Calculated properties

Crystal; Symmetry; Method; Remark; ΔH_mix relative to Y2Se3 (C2/m) and Y2S3 (C2/m) [meV per atom]
Y2Se2S; P-1; HSE06; doubtful: it includes the strain energy of another functional's geometry; -1.538
Y2SeS2; C2/m; WC; doubtful: it includes the strain energy of another functional's geometry; -2.746